Calculated properties

## Al2MnWO8(010) [Cmmm], thickness t = 9.7 Å
PBEsol results
largest local magnetic moment (spin contribution): 2.513 μB

## Sr2GeO4 [P21/m], neutral strontium vacancy (site 1 of 2), 28-atom supercell
r²SCAN results
mean outward NN displacement Δr around the defect: 0.244 angstrom
maximum host-atom displacement: 0.697 angstrom

## Ta3Mo2Fe(110) [P4/mmm], thickness t = 4.5 Å
r²SCAN results
N(E) within ~0.2 eV of EF: 0.941 states/eV per atom
spin polarization around the Fermi energy: -25.42 %
largest local magnetic moment (spin contribution): 2.424 μB

## Ru3Co4Ge2Si2 [P3m1]
HSE06 results
N(E) within ~0.4 eV of EF: 0.268 states/eV per atom
spin polarization around the Fermi energy: 3.73 %
largest local magnetic moment (spin contribution): 2.196 μB

## Ba4Ag2Ga [R-3m], platinum replacing silver, 1 out of 8
r²SCAN results
unit-cell edge length a: 5.764 angstrom
cell length c: 27.90 angstrom
mean dopant-site bond length (CN = 8): 3.377 angstrom
change in average atomic volume: -1.764 %

## ordered Hf0.6Zr0.4S0.8Se1.2 [Cm], ultrathin sheet, thickness 1 layer
r2SCAN+D3(BJ) results
enthalpy of formation: -1.61 eV/atom

## Sc6NiGa2 [P-62m], neutral Ni-on-Sc antisite (13-fold site), 27-atom cell
HSE06 results
N(E) within ~0.4 eV of EF: 0.558 states/eV per atom
spin polarization around the Fermi energy: 29.07 %
largest local magnetic moment (spin contribution): 0.861 μB

## CaNiSi3 [I4mm], neutral calcium vacancy, 25-atom supercell
HSE06 results
N(E) within ~0.4 eV of EF: 0.256 states/eV per atom

## Ni3CuAl2 [P4/mmm]
PET-OMat-S (machine-learned potential) results
elastic tensor component C11: 169.2 GPa
elastic tensor component C12: 172.9 GPa
elastic tensor component C13: 141.3 GPa
elastic tensor component C33: 222.2 GPa
elastic tensor component C44: 110.8 GPa

## γ-Mg2SiO4, iridium replacing silicon, 1 out of 4
r²SCAN results
substitutional energy: 9.91 eV

## ordered InP0.2As0.8(100) [I4/mmm], thickness t = 7.9 Å
PBEsol results
remark: doubtful
N(E) within ~0.2 eV of EF: 0.517 states/eV per atom

## Sr2Au3Zn4Sn [P-4m2], neutral gold vacancy (4-fold site), 30-atom supercell
PBEsol results
N(E) within ~0.4 eV of EF: 0.437 states/eV per atom

## Sc5Co4Pd [P4/mmm], (101) surface, 9.1 Å film
PBEsol results
N(E) within ~0.2 eV of EF: 0.817 states/eV per atom

## Ge3Te4 [R-3m], ultrathin sheet, thickness 1 layer
HSE06 results
remark: doubtful
work function: 4.94 eV

## Zr4CoAg [P4/mmm]
PBEsol+DMFT results
calculated electronic band gap: 0.00 eV

## Ta5Cu4Ge4(101) [I4/m], thickness t = 3.4 Å
HSE12s results
N(E) within ~0.2 eV of EF: 0.533 states/eV per atom

## δ1-MoN, zinc replacing molybdenum, 12.5% Zn-doped
r²SCAN results
unit-cell edge length a: 2.869 angstrom
cell length c: 2.822 angstrom
mean dopant-site bond length (CN = 6): 2.229 angstrom
change in average atomic volume: -0.166 %

## WPd2Pt [Fmmm]
EAM (force field) results
mixing energy relative to WPd3 and WPt3 in the I4/mmm structure: -8.098 meV per atom

## Ga2Si2O7 [C2/m], (110) surface, 14.5 Å film
MACE-MPA-0 (machine-learned potential) results
specific surface energy: 0.43 J m-2

## ordered GaSb0.5As0.5 [Cm]
r²SCAN results
calculated electronic band gap: 0.15 eV
measured: GaSb0.5As0.5 (alloy, F-43m): band gap = 0.81 eV

## ordered VCl1.5Br1.5 [P-62m], titanium replacing vanadium, 25% Ti-doped
r2SCAN+rVV10 results
N(E) within ~0.4 eV of EF: 0.402 states/eV per atom
spin polarization around the Fermi energy: 97.83 %
total spin magnetic moment of the cell: 7 μB
largest local magnetic moment (spin contribution): 2.117 μB

## Ba8AuIn2 [C2/m]
r2SCAN+SOC results
N(E) within ~0.4 eV of EF: 0.912 states/eV per atom

## MoWCo3Pt4 [Cm]
LDA results
remark: doubtful: it includes the strain energy of another functional's geometry
enthalpy of formation: -0.21 eV/atom

## ScTe [P63/mmc], Sb substituting for Sc, 1 in 16
r²SCAN results
N(E) within ~0.4 eV of EF: 0.670 states/eV per atom